Simulation summary

We ran r2SCAN on GaAlAs$_{2}$ in the P-4m2 structure with 1.56% substitution of As by Se (3.4×10²⁰ cm⁻³) (long-range-ordered alloy, regularly spaced neutral dopants, constrained to the pristine r2SCAN cell) (remark: the same calculation in HSE06 missed its lab check) and found that its SOC-induced change in the optical effective mass (undoped host, rigid-band approximation, same electron concentration) is 0.0 %.
When the reaction Rh(MeCp)(chd)* → Rh(cyclo[CH2CHCHCHCHCH])(MeCp)* + H* on Rh(100) (chd: 1,3-cyclohexadiene) is calculated with harmonic transition-state theory on rev-vdW-DF2 (remark: this method missed its lab check on barriers; a bond is so stretched that an adsorbate may be little more than its pieces; a lower path, on which other bonds change too, may exist), the 300 °C reverse rate constant per site at unit coverages, log10(k/s⁻¹) is -20.8.
When the aqueous cleavage of the Si-O bond of Si(CH=CH2)(CH3)2-OSiH3 (a cluster model of a silylated oxide or low-k film) by F⁻ (associative pathway, 3 additional explicit waters, etchant concentration 1 mol/L) is calculated with LC-ωPBE-D3(BJ)/SMD//B3LYP-D4 (remark: this method missed its lab check; the change with temperature is unreliable), the log10 k (Eyring, per bond, k in s⁻¹, 80 °C, 1 M etchant) is -2.6.
When the band of the Si-O stretch of O bonded to Hf and Si (mixed with the Hf-O stretch of O bonded to Hf and Si; one mode per cell) at the reacting site after the step O-HfCl3* + H2O2 → O-HfCl2(OOH)* + HCl (earlier: HfCl4 binds at O-H and loses Cl as HCl) on (101)-oriented alpha-cristobalite SiO$_{2}$ with 4.9 Q3 Si-OH surface sites per nm² (1.6 nm² surface cell) is calculated with rev-vdW-DF2 (remark: not checked against measurements; the product may have lower forms), the infrared band strength per cell for out-of-plane polarisation is 340 km/mol.
When an O atom (bonded to 4 Ga at 1.94 to 2.15 Å) in amorphous InGaO_x (In/Ga = 1/5) (pristine, quenched model 7) is calculated with r2SCAN (remark: such values missed their lab check; a learned potential made the glass), the ¹⁷O quadrupolar coupling constant C_Q is -2.52 MHz and the asymmetry parameter of the nuclear quadrupole interaction is 0.86.
We ran r2SCAN+rVV10//rev-vdW-DF2 on the reaction Pt(CH3)2(cod)(g) + 1/2 CH3OH(g) → Pt(s) + 5 C2H2(g) + 1/2 CO(g) + 5 H2(g) (cod: 1,5-cyclooctadiene) (remark: this method missed its lab check, putting depositions too far uphill) and found that its ΔE$_{elec}$ of reaction is 14.41 eV, its Gibbs reaction energy at 200 °C, all gases at 1 bar each is 6.58 eV, its Gibbs reaction energy at 300 °C, all gases at 1 bar each is 5.25 eV and its Gibbs reaction energy at 400 °C, all gases at 1 bar each is 3.91 eV.
When the ligand transfer F* + Hhfac → hfac* + HF, which hands hfac to a top Ga atom (originally bonded to 5 F) on GaF$_{3}$(01$\bar{1}$2) surface at its five-coordinated site (2.01 nm² supercell) is calculated with HSE06-D3(BJ)//r2SCAN+rVV10 (remark: not checked against measurements), the E$_{ads}$ before reaction (negative = bound) is -1.36 eV, the reaction energy from the separated reactants to the separated products is -0.71 eV, the energy of reaction from the isolated reactants to the adsorbed products, without desorption is -0.84 eV and the desorption energy of the gaseous reaction product is 0.13 eV.
When an O atom (bonded to 3 Ga at 1.84 to 1.93 Å) in amorphous Ga-Zn oxide (Ga:Zn = 5:1) (defect-free, quenched sample 8) is calculated with HSE06 on r2SCAN geometries (remark: such values missed their lab check; a learned potential made the glass), the ¹⁷O quadrupolar coupling constant C_Q is 4.93 MHz.
We ran harmonic transition-state theory on rev-vdW-DF2 on SiCl$_{3}$I* dissociation to SiCl$_{2}$I* and Cl* on Mo/Si-terminated t-MoSi$_{2}$(110) (remark: this method missed its lab check on barriers; the barrier may be too low, as DFT didn't follow the whole path) and found that its log10(k$_{f}$/s⁻¹) at 200 °C is 9.1, its log10(k$_{f}$/s⁻¹) at 300 °C is 9.7, its log10(k$_{f}$/s⁻¹) at 400 °C is 10.1, its 300 °C reverse rate constant per site at unit coverages, log10(k/s⁻¹) is 3.9 and its log10 of the reactive uptake coefficient per gas-surface collision at T = 300 °C is 0.0.
When Mg,W-codoped polar orthorhombic HfO$_{2}$ (Pca2₁) with 6.25% Mg and 6.25% W on the cation sites (unstressed, a single quasi-random Hf$_{28}$Mg$_{2}$W$_{2}$O$_{64}$ supercell, uniform P reversal in which polar and spacer layers trade places) is calculated with r2SCAN (remark: the same calculation in r2SCAN+rVV10 missed its lab check; real films switch at far lower fields), the forward intrinsic coercive field (maximum-slope estimate from the switching path) is 20.1 MV/cm and the intrinsic coercive field from the maximum slope of the switching path, backward is 18.1 MV/cm.
When a vanadium-on-silicon substitution in TiSi$_{2}$ (Fddd, #70) (chemical potentials bounded by the elemental phases or spontaneous vacancy formation, competing compounds not considered) is calculated with optB86b-vdW on r2SCAN geometries (remark: not checked against measurements), the V impurity formation energy in the Ti-rich limit, referenced to bulk V is 0.41 eV and the V impurity formation energy in the Si-rich limit, referenced to bulk V is 1.24 eV.
We ran r2SCAN on Na substituting for Zn at the Zn core of a 30° Shockley partial in ZnTe (F$\bar{4}$3m, #216) (Burgers vector 1/6⟨112⟩, line along ⟨110⟩, glide plane (111), core structure: glide set, unreconstructed, one defect per 17.3 Å of line) and found that its shortest bond length of Na at the dislocation core in the -1 charge state is 2.93 Å, its q_Löwdin(Na) at the dislocation core, defect charge q = -1 is 0.59 e, its distance from the dislocation core center to the most stable site, q = -1 is 0.4 Å and its excess Voronoi volume, in the undecorated dislocation core, of the lowest-energy site for defect charge -1 is 14.9 %.
When the band of the C-C stretch of CH3 bonded to C (mixed with the rock of CH3 bonded to C; the lower in wavenumber of 2 such; 2 modes per cell) at the reacting site after the step O-H* + Si(OEt)4 → O-Si(OEt)3* + EtOH on amorphous InGaZnO4 with 6.9 OH per nm² (1.2 nm² cell) is calculated with r2SCAN+rVV10 (remark: one small patch, and a learned potential made the glass; the product may have lower forms), the mean internuclear distance r of the bonds taking part in the stretch is 1.512 Å, the Cartesian interatomic force constant along the bond is 19.5 eV/Å² and the contribution of the assigned motion to the band is 36 %.
When wurtzite-type GaN with calcium substituted on 8.33% and zirconium on 8.33% of the cation sites ((0001) film, ε$_{xx}$ = ε$_{yy}$ = +2%, single SQS cell (Ga$_{40}$Ca$_{4}$Zr$_{4}$N$_{48}$), lowest unconstrained switching pathway found, 48 f.u. switched) is calculated with LDA (remark: not checked against measurements), the switching barrier E$_{b}$ is 81.0 meV per formula unit.
When the aqueous cleavage of the Ge-N bond of Ge(OH)3-NHGeH3 (a cluster model of germanium oxynitride) by H2O2 (keeping its O-O bond) (associative pathway, 3 additional explicit waters, etchant concentration 1 mol/L) is calculated with ωB97M-V/SMD//B3LYP-D4 (remark: this method missed its lab check), the relative electronic energy of intermediate 3 (adduct, separated reactants as zero) is -78.0 kJ/mol, the relative electronic energy of TS4 (Ge–N bond breaking, separated reactants set to zero) is -31.3 kJ/mol and the ΔE$_{el}$(separated reactants → product complex) is -77.2 kJ/mol.
We ran r2SCAN on Y on Hf's site next to interstitial Cu in monoclinic HfO2 (P21/c) (charge 0) (remark: such values missed their lab check) and found that its ΔE$_{B}$(O 1s) w.r.t. perfect bulk (initial-state approx., 1 atom, 1.5 Å from defect center) is 0.30 eV, its ΔE$_{B}$(O 1s) w.r.t. perfect bulk (initial-state approx., 1 atom, 1.6 Å from defect center) is -0.05 eV, its ΔE$_{B}$(O 1s) w.r.t. perfect bulk (initial-state approx., 1 atom, 2.3 Å from defect center) is -0.28 eV, its ΔE$_{B}$(O 1s) w.r.t. perfect bulk (initial-state approx., 1 atom, 2.5 Å from defect center) is -0.20 eV, its ΔE$_{B}$(O 1s) w.r.t. perfect bulk (initial-state approx., 1 atom, 2.7 Å from defect center) is 0.45 eV and its ΔE$_{B}$(O 1s) w.r.t. perfect bulk (initial-state approx., 1 atom, 3.1 Å from defect center) is -0.21 eV.
When an In dangling bond with two As and two O back-bonds close to the interface between Al$_{2}$O$_{3}$ and the In-terminated InAs(001) surface (1.0 Å into the InAs from interface 1, the upper cation-terminated (001) face of InAs against Al2O3, total charge 0, reaction: In• + HF → In-F + H) is calculated with HSE06 (remark: one path at one site in one model; the released atom ends up bonded, not free; an end point may not be fully relaxed; may include a change elsewhere in the stack; a carrier stays in the bands, so the reacting atoms have another charge; not checked against measurements), the activation energy for the reverse reaction, E$_{a}$,r is 0.32 eV.
We ran r2SCAN on a Zn atom (bonded to 4 O; 3.46 Å from the defect) at an O vacancy holding one H (charge +1; as H on metal; the missing O was bonded to 2 In and 2 Zn; nearest metals Zn at 1.8 Å, In at 2.0 Å, In at 2.5 Å, Zn at 2.7 Å and In at 3.5 Å) in amorphous In-Ga-Zn-O (In:Ga:Zn = 2:1:3) (remark: such values missed their lab check; a learned potential made the glass) and found that its ⁶⁷Zn quadrupole coupling C_Q (eQV_zz/h) is -15.4 MHz and its asymmetry parameter of the nuclear quadrupole interaction is 0.41.
We ran r2SCAN on indium on the phosphorus site near the Al$_{2}$O$_{3}$/indium-terminated InP(001) interface (4.7 Å into the InP from interface 2, the lower cation-terminated (001) face of InP against Al2O3, at a site bonded to 4 In, Fermi level at the VBM of InP, against tetragonal In and black P) (remark: one site in one model; not checked against measurements) and found that its formation energy for a defect charge of +2 is 2.09 eV, its formation energy for a defect charge of +1 is 2.27 eV, its formation energy for a defect charge of 0 is 2.57 eV, its formation energy for a defect charge of -1 is 3.31 eV and its formation energy for a defect charge of -2 is 4.48 eV.
When a boron–lithium defect pair (BAl–LiAl) in w-AlN (charge -2, atom: N with 1 B at 1.54 Å, 2 Al at 1.86 to 1.87 Å and 1 Li at 2.12 Å, 1.5 Å from the defect) is calculated with r2SCAN ΔSCF (remark: such values missed their lab check), the N 1s binding energy shift with respect to the pristine bulk is -1.66 eV, the N 1s initial-state CLS vs. defect-free bulk is -1.60 eV and the final-state contribution to the N 1s core-level shift relative to the perfect crystal is -0.06 eV.
When a Co atom (bonded to 4 C, and to 2 Ir of the surface) of intact adsorbed dicobalt hexacarbonyl tert-butylacetylene on bare Ir(111) (coverage 0.63 per nm²) is calculated with PBEsol ΔSCF on r2SCAN+rVV10 geometries (remark: not checked against measurements; partly dissociated, with a bond stretched by over 18%; at best metastable, as a reacted form is lower; less sure for a transition metal in a compound), the core-level Co 2p3/2 binding-energy shift (relative to Co bonded to 5 C and Co in gaseous CCTBA, after adding the adsorbate-free surface's work function) is -2.34 eV.
We ran rev-vdW-DF2 on an ordered monolayer of the amine C10H6F17N (R-NH2 → RNH2*, R = 1H,1H,2H,2H-perfluorodecyl) on bare CoSi2(111), ending in a Si-Co-Si trilayer (coverage 3.28 molecules nm⁻², 2 per surface cell) (remark: this kind of calculation missed its lab check; such changes were mostly too negative) and found that its ΔΦ is -1.83 eV.
We ran RPBE//rev-vdW-DF2 on the surface step RuCl2(CO)3* + Zn* → RuCl(CO)3* + ZnCl* on an Ru(0001) slab carrying 15.7 preadsorbed Zn atoms per nm² (1.59 nm² surface supercell) (remark: the clean surface's cell may differ in width; the clean surface's value is doubtful; it binds differently on the clean surface) and found that its transition-state destabilisation relative to the clean surface, both energies referenced to the gas (positive = less stable) is 2.70 eV.
We ran r2SCAN ΔSCF on HSE06 geometries on an added Si atom (bonded to 4 O at 1.59 to 1.67 Å; 3.4 Å into the amorphous InGaZnO4 from the interface) at Si on Ga's site with added H (charge +2; 2.6 Å into the amorphous InGaZnO4 from the interface) in a stack of amorphous HfO2 on amorphous InGaZnO4 (remark: atoms' shifts narrowly missed their lab check; one small model of the interface; includes a wider rearrangement of the stack) and found that its Si 2p core level to amorphous InGaZnO$_{4}$ VBM energy separation (calibrated to one measured peak) is 100.79 eV.
When a hydroxyl's O at interstitial H (charge +1) in amorphous In-Ga-Zn-O (In:Ga:Zn = 5:1:3) is calculated with LAK ΔSCF on r2SCAN geometries (remark: a learned potential made the glass; without the cell's charged background, about 0.2 eV higher per unit of positive charge; some sites aren't minima in HSE06; some sites include a lasting rearrangement of the glass), the O 1s core-level shift (CLS) averaged over 25 sites and referenced to the mean O binding energy in the defect-free film is 1.55 eV, the ΔBE(O 1s) relative to the O mean in the defect-free film (min of 25 sites) is 0.81 eV, the highest O 1s core-level shift among 25 sites, relative to the mean O 1s binding energy of the defect-free film is 2.19 eV, the ΔBE(O 1s) vs. the defect-free film's O mean, avg. of the 8 sites bonded to 2 In + 1 Zn is 1.53 eV and the O 1s BE shift vs. the defect-free film's O mean (average of the 7 sites with 3 In as bonded neighbors) is 1.47 eV.
We ran r2SCAN+rVV10 on SiH(NMe2)3 adsorbed on bare GaN(10-10) (1.01 intact molecules per nm²) (remark: at best metastable, as a reacted form is lower in r2SCAN+rVV10) and found that its total Bader charge summed over the adsorbate atoms, net of nuclear charge is 0.15 e and its change in vacuum level on adsorption is -2.15 eV.
We ran PBE0-D3(BJ) on r2SCAN+rVV10 geometries on the reaction Si-C + HBr → Si-Br + H-C of one molecule with one Si-C bond in H-free amorphous silicon oxycarbide with 9 at.% C (Si$_{42}$C$_{10}$O$_{64}$ model) (one 1.88 Å bond chosen for a low-energy saddle point, first shell 2 O + 2 C around the attacked Si and 4 Si around the leaving C, whose remaining bonds make angles of 87°, 109° and 139° with that bond) (remark: not checked against measurements; the glass is a bond-switching model) and found that its energy of the pre-reaction complex relative to the gas-phase molecule and the bare glass is -0.48 eV.
When a surface Zr atom (bonded to 6 O, and to Cl of the adsorbate; 1.5 Å below the adsorbate-free surface's top heavy atom) beside intact adsorbed SiH2Cl2 on hydroxylated monoclinic ZrO$_{2}$($\bar{1}$11) surface (4.5 bridging OH/nm²) (adsorbed at a surface density of 0.75 × 10¹⁴ per cm²) is calculated with r2SCAN on r2SCAN+rVV10 geometries (remark: at best metastable, as a reacted form is lower; a bond of the surface opens), the Zr Bader charge (ground state) is 2.64 e and the QTAIM charge of Zr in the presence of the core hole, including the hole's charge is 2.69 e.
We ran r2SCAN on Rh migration by the vacancy mechanism in RuAl (Pm-3m) (on Ru's site, paired with a vacancy of Ru) and found that its Bader charge of Rh in the lowest-energy configuration is -2.12 e, its magnetic moment of the rhodium atom in the minimum-energy configuration is 0 μB, its defect-induced volume change upon relaxation, lowest-energy state is -1.9 Å^3, its nearest rhodium-aluminum separation in the lowest-energy state is 2.59 Å and its nearest rhodium-ruthenium separation in the lowest-energy state is 2.96 Å.
When Al-doped polar orthorhombic Hf$_{0.75}$Zr$_{0.25}$O$_{2}$ (Pca2₁) with Al on 6.25% of cation sites and charge-compensating vacancies on 1.56% of O sites (stress-free, single Hf$_{23}$Zr$_{7}$Al$_{2}$O$_{63}$ special quasirandom structure, collective polarization reversal through the Pbcm intermediate with oxygen crossing the cation planes) is calculated with r2SCAN (remark: the same calculation in r2SCAN+rVV10 missed its lab check; real films switch at far lower fields), the forward intrinsic coercive field (maximum-slope estimate from the switching path) is 18.8 MV/cm and the intrinsic coercive field from the maximum slope of the switching path, backward is 16.5 MV/cm.
We ran HSE06 on Rh on Al's site in InAl3P4 (P-43m) (an ordered alloy, with the pure elements as reservoirs) (remark: a hybrid suits this metal reservoir poorly; not checked against measurements) and found that its charge-state -2 formation energy (E$_{F}$ at the VB maximum) is 5.57 eV.
When an antimony-on-selenium substitution (SbSe) in ordered Mg$_{0.25}$Zn$_{0.75}$Se (P$\bar{4}$3m, #215) (alloy with ordered site occupancies, growth conditions best suited to forming the defect, μ_Sb − μ_Sb(elemental) = -0.15 eV, μ_Se − μ_Se(elemental) = -1.7 eV) is calculated with r2SCAN with HSE06 band edges (remark: not checked against measurements), the charge-state +3 formation energy (E$_{F}$ at the VB maximum) is 0.33 eV, the charge-state +2 formation energy (E$_{F}$ at the VB maximum) is 0.58 eV, the charge-state +1 formation energy (E$_{F}$ at the VB maximum) is 0.79 eV, the charge-state 0 formation energy (E$_{F}$ at the VB maximum) is 1.38 eV, the charge-state -1 formation energy (E$_{F}$ at the VB maximum) is 2.72 eV and the formation energy ΔE$_{f}$ with the Fermi level at the center of the bandgap is 1.38 eV.